Simulation summary

DFT-r2SCAN run on interstitial O near the interface of Hf0.5Zr0.5O2/SiO2 on Si(001), 1.9 Å into the amorphous Hf0.5Zr0.5O2 from interface 2, the first interface of SiO2 with Hf0.5Zr0.5O2, bonded to 2 Hf + 1 O at charge 0, bonded to 2 Hf + 1 Zr at charge -2 (remark: one site in one model; one charge is only metastable; the same calculation in HSE06 missed its lab check) finished: Fermi energy relative to the Si VBM at which charge states 0 and -2 are equally stable = -1.74 eV